First-principles data

With r2SCAN, we obtain for Sr₂Au₇Ga₂ (space group C2/m) a V_zz at the Sr nucleus of 7.03 ×10²¹ V/m², an electric field gradient asymmetry η at the strontium nucleus of 0.25, an unsigned quadrupole coupling constant (QCC) of Sr of 51.9 MHz, a maximum strontium nuclear quadrupole resonance (NQR) frequency of 8.60 MHz, a V_zz at the Ga nucleus of 7.07 ×10²¹ V/m² and an electric field gradient asymmetry η at the gallium nucleus of 0.41.